A fluorine atom occupying an oxygen lattice site (F_{O}) in ilmenite-type lithium niobate was studied in HSE06 hybrid DFT, where its transition level above valence band (+1/0) equals 4.32 eV, its transition level below conduction band (+1/0) equals 1.18 eV, its transition level above valence band (0/-1) equals 4.39 eV and its transition level below conduction band (0/-1) equals 1.11 eV. An antimony atom occupying a tellurium lattice site (Sb_{Te}) in indium tellurate (P321) (1a (0, 0, 0)) was studied in HSE06 hybrid DFT (remark: further charges may be stable), where its transition level above valence band (0/-1) equals 0.75 eV and its transition level below conduction band (0/-1) equals 2.34 eV.